## AuPd₂Y₂ (100) [P4/mbm], thickness t = 14.8 Å
r2SCAN meta-GGA results
E_vac − E_F: 3.38 eV

## Hf2TaSSe5 [Cm], sheet, 2 layers
r2SCAN+D3(BJ) results
remark: doubtful
E_vac − E_F: 5.02 eV

## Ga₂GePd₈ (010) [Immm], thickness t = 10.5 Å
HSE06 hybrid DFT results
E_vac − E_F: 4.84 eV

## AlPdPt₂Ti₃Zn₂ (010) [Amm2], thickness t = 6.4 Å
HISS results
E_vac − E_F: 4.52 eV

## BaBi₂In₃ (110) [C2/m], thickness t = 10.6 Å
r2SCAN+SOC results
E_vac − E_F: 3.50 eV

## MnPdP [P4/nmm], (100) surface, 3.6 Å film
HSE06 hybrid DFT results
remark: doubtful
E_vac − E_F: 4.09 eV

## LaRhSiN [P4/nmm], (100) surface, 5.9 Å film
HSE06 hybrid DFT results
E_vac − E_F: 3.38 eV

## CoIr₂Ru, (100) thin film, ~8 Å thick ({110} of the parent tetragonal lattice)
HISS results
remark: doubtful
E_vac − E_F: 4.73 eV

## Pd5Sn, (110) film, about 9 Å thick ({111} on the underlying cubic axes), with Pt for the outermost Pd
HSE06 hybrid DFT results
E_vac − E_F: 5.38 eV

## Ag₂PdY₃ (112̄0) [P3̄m1], thickness t = 10.0 Å
DFT (PBEsol) results
E_vac − E_F: 3.28 eV

## Ir₂MgTa (110) [P4/mmm], thickness t = 6.3 Å
DFT (PBEsol) results
E_vac − E_F: 4.70 eV

## N₅Ti₆ (110) [C2/m], thickness t = 8.5 Å
r2SCAN meta-GGA results
E_vac − E_F: 3.25 eV

## Ni₃Y₂ (110) [Cmce], thickness t = 4.4 Å
DFT-LDA results
E_vac − E_F: 3.44 eV

## RuTa₃ (110) [Fm3̄m], thickness t = 4.5 Å
DFT (PBEsol) results
E_vac − E_F: 4.50 eV

## CuTaZn₂ (110) [P4/mmm], thickness t = 7.9 Å
r2SCAN meta-GGA results
E_vac − E_F: 4.36 eV

## Ba₂GaMg₂ (010) [C2/c], thickness t = 11.1 Å
HSE06 hybrid DFT results
E_vac − E_F: 2.95 eV